Calculated properties

- low-density non-crystalline InGaZnO4 (mass density 4.75 g/cm³), O atom (neighbours Ga at 1.86 Å (which has 4 O), Zn at 1.96 Å (4 O), In at 2.10 Å (4 O); 3.12 Å from the defect) at an O vacancy (charge +1; the missing O was bonded to 2 In and 1 Ga; nearest metals Ga at 1.9 Å, In at 2.0 Å, In at 2.5 Å, Ga at 3.3 Å and In at 3.7 Å): DFT (r2SCAN) (remark: not checked against measurements; a learned potential made the glass; this form is never the stable one in HSE06) ¹⁷O Fermi contact term -46.5 MHz, ¹⁷O HFC tensor principal value of least magnitude -35.6 MHz, oxygen-17 principal hyperfine parameter A of intermediate magnitude -36.0 MHz, oxygen-17 principal hyperfine parameter A of largest magnitude -67.9 MHz